- α-quartz SiO2, Li_i-Mg_Si associate, charge 0, spin 1/2, about C1 symmetry, nucleus: Si with 4 O at 1.59 to 1.67 Å, 1.67 Å from the atom with the most spin: DD-PBE0 on HSE06 geometries (remark: the isotropic part lacks core polarization) isotropic part of the ²⁹Si hyperfine tensor 35.4 MHz, anisotropic part b of the silicon-29 hyperfine interaction (where A∥ = a + 2b) -0.77 MHz
- 4H-SiC (P63mc), Sc on Si's site next to a vacancy of C, 4H polytype, charge -2, spin 1/2, on the hexagonal site of C and the quasi-cubic site of Si, about Cs symmetry, nucleus: Si with 3 C at 1.91 to 1.92 Å, 2.67 Å from the atom with the most spin: HSE (remark: the isotropic part lacks core polarization) isotropic part of the ²⁹Si hyperfine tensor 26.1 MHz, anisotropic part b of the silicon-29 hyperfine interaction (where A∥ = a + 2b) 1.01 MHz
- diamond cubic Si, Te_Si-Te_Si associate, charge +1, spin 1/2, about C3v symmetry, nucleus: Si with 3 Si at 2.33 to 2.34 Å and 1 Te at 2.57 Å, with the most spin, mean of 3 alike: DD-PBE0 on HSE06 geometries (remark: probably depends on the cell's size; the isotropic part lacks core polarization) isotropic part of the ²⁹Si hyperfine tensor -8.17 MHz, anisotropic part b of the silicon-29 hyperfine interaction (where A∥ = a + 2b) -8.70 MHz
- monoclinic HfO2 (P21/c), Si on Hf's site next to Si on Hf's site, charge -1, spin 1/2, about C1 symmetry, nucleus: Si with 4 O at 1.66 to 1.72 Å, part of the defect, 3.97 Å from the atom with the most spin: HSE (remark: this charge is never the stable one; the isotropic part lacks core polarization) isotropic part of the ²⁹Si hyperfine tensor -4.54 MHz, anisotropic part b of the silicon-29 hyperfine interaction (where A∥ = a + 2b) 0.27 MHz
- zinc blende SiGe, V_Si-Sn_Ge associate, an ordered alloy, charge +1, spin 1/2, about Cs symmetry, nucleus: Si with 4 Ge at 2.40 Å, 6.09 Å from the atom with the most spin, mean of 2 alike: HSE (remark: sensitive to the k-mesh; the isotropic part lacks core polarization) isotropic part of the ²⁹Si hyperfine tensor -6.40 MHz, anisotropic part b of the silicon-29 hyperfine interaction (where A∥ = a + 2b) -1.91 MHz
- w-AlN, V_Al-Si_Al associate, charge 0, spin 1, about C1 symmetry, nucleus: Si with 4 N at 1.69 to 1.80 Å, part of the defect, 5.01 Å from the atom with the most spin: HSE (remark: the isotropic part lacks core polarization) isotropic part of the ²⁹Si hyperfine tensor 0.69 MHz, anisotropic part b of the silicon-29 hyperfine interaction (where A∥ = a + 2b) -0.20 MHz
- β-Si3N4, P_Si-Hf_Si associate, charge 0, spin 1/2, about C1 symmetry, nucleus: Si with 4 N at 1.72 to 1.78 Å, 2.88 Å from the atom with the most spin: DD-PBE0 on HSE06 geometries (remark: this charge is never the stable one; the isotropic part lacks core polarization) isotropic part of the ²⁹Si hyperfine tensor -8.98 MHz, anisotropic part b of the silicon-29 hyperfine interaction (where A∥ = a + 2b) -10.3 MHz
- HfSiO4 (I41/amd), Ni on Hf's site, charge -2, spin 1, about C2v symmetry, nucleus: Si with 4 O at 1.61 to 1.63 Å, 2.71 Å from the atom with the most spin: r2SCAN on HSE06 geometries (remark: the isotropic part lacks core polarization) isotropic part of the ²⁹Si hyperfine tensor 2.25 MHz, anisotropic part b of the silicon-29 hyperfine interaction (where A∥ = a + 2b) -0.64 MHz